r2SCAN+U+rVV10 run on Cl3CrHg (R-3, No. 148) finished: volume per atom = 26.7 Å³ per atom
r²SCAN run on Ca2IrN2Pt (Pmmm, No. 47) finished: volume per atom = 16.7 Å³ per atom